An O atom (bonded to 2 In and 1 Ga at 1.84 to 2.13 Å) in amorphous InGaZnO4 of low density (4.75 g/cm³) (defect-free, quenched sample 3) was studied in r2SCAN with semicore states (remark: such values missed their lab check; a learned potential made the glass), where its NQCC C_Q for ¹⁷O equals 5.12 MHz.